r2SCAN+rVV10 run on α-cristobalite SiO2(101) surface with 4.9 single silanols/nm², etch step (*O)2SiCl2 + HF(g) → (*O)SiCl2F + *OH (HF breaking the Si-O back bond; once the site has reacted with 1 HCl), 1.63 nm² cell finished: Si-F distance at the transition state (a bond that the reaction forms) = 1.90 Å, O-H distance at the transition state (a bond that the reaction forms) = 1.14 Å, scissile F–H bond length in the transition structure = 1.22 Å, scissile Si–O bond length in the transition structure = 1.77 Å, ν_imag(TS) (lower bound) = 557 cm⁻¹
r2SCAN+rVV10 run on H/Si(111) at a coverage of one H on every top-layer Si atom, etch step (*Si)3Si• + NF3(g) → (*Si)3SiF + NF2(g) (the dangling bond taking F from NF3), 1.15 nm² cell finished: Si-F distance at the transition state (a bond that the reaction forms) = 2.58 Å, scissile F–N bond length in the transition structure = 1.54 Å, ν_imag(TS) (lower bound) = 429 cm⁻¹